First-principles data

HSE run on Al4WO8 in P21/c finished: Young's modulus calculated with HSE06 = 389 GPa, G_HSE06 = 157 GPa, bulk modulus of elasticity = 252 GPa
HSE run on α-Ti3O5 finished: Young's modulus calculated with HSE06 = 206 GPa, G_HSE06 = 78 GPa, HSE06 bulk modulus = 190 GPa, E_max = 250 GPa